Simulation summary

Calculations on the gas-phase dissociative electron attachment e⁻ + SiMe3F → SiMe2F + CH3⁻ with r2SCAN-D4//ωB97X-D3(BJ) (remark: not checked against measurements) yield a thermochemical threshold energy at 0 K of 3.87 eV.